Computed values

Formula; Case; Functional; Remark; Result
clean Mo(110); "MoCl5 adsorbed on a full inhibitor layer of butylphosphonic acid (bound by BuPO3H2 → PC4H10O3* + ½ H2; 5.9 per nm²), less one molecule per cell,, 1.54 nm² supercell, gas pressure 10 Pa"; transition-state theory on r2SCAN+rVV10; "not checked against measurements; each molecule is taken to wait as the bound ion; the adsorbed precursor is ionized, so this holds only at about one per cell; the reference layer relaxed to a lower form; with estimated vibrations"; log10 of the equilibrium fractional coverage by the intact molecule, ignoring reactions (400 °C) 0.0
amorphous multicomponent oxide with In, Ga and Zn cations in a mole ratio of 10:1:1; "O atom (bonded to 4 In; 2.97 Å from the defect) at interstitial H (charge +1; as a hydroxyl; nearest metals In at 2.7 Å, In at 2.7 Å, In at 2.8 Å, In at 2.8 Å and In at 2.9 Å)"; LAK on r2SCAN geometries; "such values missed their lab check; a learned potential made the glass"; quadrupole coupling C_Q of ¹⁷O 1.29 MHz
amorphous multicomponent oxide with In, Ga and Zn cations in a mole ratio of 2:1:1; O atom (bonded to 3 In and 1 Ga at 2.07 to 2.20 Å), defect-free, melt-quenched sample 6; HSE06 on r2SCAN geometries; "such values missed their lab check; a learned potential made the glass"; quadrupole coupling C_Q of ¹⁷O 3.44 MHz
gaseous MoCpCl⁺; quartet, cation of: chloro(cyclopentadienyl)molybdenum; ωB97X-D3(BJ); -; "shortest Mo-C distance (center to ligand) 2.283 Å; longest Mo-C distance (center to ligand) 2.289 Å; Mo-Cl distance 2.222 Å; Cl-Mo-Cp angle 179 degrees"
gas-phase ligand exchange Mo(CH2CHCH2)Cp(CO)2 + AlH3 → MoHCp(CO)2 + AlH2(CH2CHCH2); -; ωB97X-D3(BJ); -; "reaction entropy at 298 K and 1 bar 51.8 J/(mol K); zero-point contribution to the reaction enthalpy -0.3 kJ/mol"
AlN; Co incorporated on the Al sublattice, global-minimum configuration found for each charge state; hybrid DFT (HSE06); not checked against measurements; "change in formation energy at a hydrostatic volume change of -1.5% (charge +1, Fermi level at the valence band top) 24 meV; change in formation energy at a hydrostatic volume change of +1.5% (charge +1, Fermi level at the valence band top) -23 meV; change in formation energy at -2% biaxial strain in the (001) plane (charge +1, Fermi level at the valence band top) -142 meV; change in formation energy at +2% biaxial strain in the (001) plane (charge +1, Fermi level at the valence band top) 126 meV; change in formation energy at -1% strain under uniaxial stress along [100] in the most favourable orientation (charge +1, Fermi level at the valence band top) -29 meV; change in formation energy at +1% strain under uniaxial stress along [100] in the most favourable orientation (charge +1, Fermi level at the valence band top) 25 meV"
polar Pca2₁ phase of Hf0.5Zr0.5O2 with 12.5 cat.% Y and compensating vacancies on 3.12% of O sites; (001) epitaxial film, 0% biaxial strain, alloy modeled by one Hf14Zr14Y4O62 SQS; r2SCAN+rVV10; -; "volume per cation site 34.21 Å³; mean polar displacement of the anions from their fluorite sites 0.237 Å; mean in-plane stress (positive if tensile) 0.0 GPa"
the product complex of the gas-phase ligand exchange NbI5 + AlH(CH3)2 → NbHI4 + Al(CH3)2I; singlet; ωB97M-V//ωB97X-D3(BJ); not checked against measurements; enthalpy at 298 K relative to the separated reactants -150.8 kJ/mol
amorphous-phase InGaZnO4; "O atom (bonded to 1 In, 1 Ga and 1 Zn; 2.72 Å from the defect) at an O vacancy holding one H (charge -1; as H on metal; the missing O was bonded to 1 In, 2 Ga and 1 Zn; nearest metals Ga at 1.8 Å, Ga at 2.1 Å, In at 2.3 Å, Zn at 2.4 Å and In at 3.7 Å)"; DFT (r2SCAN); "such values missed their lab check; a learned potential made the glass; metals trap two of the electrons, and in HSE06 such forms are almost never as stable as charge +1"; "quadrupole coupling C_Q of ¹⁷O 3.81 MHz; field-gradient asymmetry η 0.82"
neutral F atom interacting with a neutral Si atom in vacuum; lowest-energy state found, separate α and β spatial orbitals; scalar-relativistic r2SCAN; -; expectation value of S² (1.4 Å apart) 0.76
(101) face of alpha-cristobalite SiO2 carrying 4.9 hydroxyls per square nanometre as single silanols; Al atom (bonded to 3 Cl, and to O of the surface) of intact adsorbed Al2Cl6, adsorption density 0.61 nm⁻²; r2SCAN ΔSCF on r2SCAN+rVV10 geometries; "its lab check passed, but had no case like this; partly dissociated, with a bond stretched by over 18%; its calibration, in a metal, may not carry over; at best metastable, as a reacted form is lower"; core-level Al 2p3/2 binding energy (from the vacuum level of the adsorbate-free surface, calibrated to one measured line) 81.65 eV
hydroxylated m-ZrO2(-111) with 4.5 bridging OH/nm²; "reaction O-H* + MoCl5 → O-MoCl4* + HCl at a full inhibitor layer of trimethoxy(propyl)silane (bound by Si(nPr)(OMe)3 + H* → SiC5H13O2* + CH4O; 2.3 per nm²), 1.33 nm² supercell, gas pressure 10 Pa"; transition-state theory on rev-vdW-DF2//r2SCAN+rVV10; "not checked against measurements; a higher saddle may lie on the way; from a constrained structure, not a true saddle; with estimated vibrations"; log10 of the rate constant of the reaction from the adsorbed state in s⁻¹ (400 °C) -9.5
one Hf atom on free-standing monolayer h-BN with a V_B + 3 O complex (single B vacancy, 3 rim atoms replaced by O); -; r2SCAN+rVV10; this method missed its lab check; "binding energy (at its deepest site, against the free atom, positive if bound) 2.09 eV; energy relative to the free atom (at the transition state for passing through) 0.02 eV; energy relative to bulk Hf (at its deepest site) 4.59 eV; energy relative to bulk Hf (at the transition state for passing through) 6.71 eV; energy relative to an adatom on the pristine sheet (at its deepest site) -1.23 eV; energy relative to an adatom on the pristine sheet (at the transition state for passing through) 0.89 eV"
bare, unpassivated (-111) surface of the monoclinic polymorph of HfO2; "S atom (in C2H5S; bonded to C, and to Hf of the surface; accepting an H bond from O) of reacted EtSH (split into C2H5S (on Hf) and H (on O)), adsorption density 0.76 nm⁻²"; PBEsol ΔSCF on r2SCAN+rVV10 geometries; "its lab check passed, but had no case like this; other products may be lower"; core-level S 2p3/2 binding energy (from the vacuum level of the adsorbate-free surface, calibrated to one measured line) 166.63 eV
CH3CH(CH3)N* → CH3C(CH3)N* + H* on Ni/Si-terminated NiSi(111); -; harmonic transition-state theory on RPBE//rev-vdW-DF2; -; "log10 of the forward rate constant in s⁻¹ (200 °C) 8.1; log10 of the forward rate constant in s⁻¹ (300 °C) 8.9; log10 of the forward rate constant in s⁻¹ (400 °C) 9.5; log10 of the backward rate constant in s⁻¹ (300 °C, per site at unit coverages) 8.8"
Zn-for-Li substitution at a (11-20)-plane 180° domain wall in the R3c phase of LiNbO3; for the Y wall, with a charge-+1 defect at (0.25, 0.25, 0.25) in rhombohedral coordinates of the non-polar parent and a wall defect density of 1 per 82 Å²; PBEsol on r2SCAN+rVV10 geometries; "not checked against measurements; uncorrected for its images' field, which can attract the wall"; "barrier for the wall to step through the defect (easier direction) 0.177 eV; barrier for the wall to step through the defect (harder direction) 0.192 eV; highest overall climb for the wall to pass the defect (easier direction) 0.216 eV; highest overall climb for the wall to pass the defect (harder direction) 0.227 eV"